DFT results

Within ωB97M-V/SMD//B3LYP-D4 with no outer waters, aqueous [Ce(C6H6O7)(H2O)5]²⁺ (square antiprismatic, singlet, ligand bound by 1 alcohol O and 2 carboxyl O, protonated at carboxyl O ×2; ligand, in any protonation state: citrate) is found to have a Wiberg bond index (WBI) of the Ce–O(alcohol) bond to the ligand of 1.23, a minimum WBI of the Ce–O bonds to the ligand's carboxyl donor atoms of 0.33, a highest Ce–O(carboxyl) Wiberg bond order of 0.66, a lowest Ce–O(H2O) WBI of 0.37 and a greatest Ce–Ow Wiberg index among the water ligands of 0.40.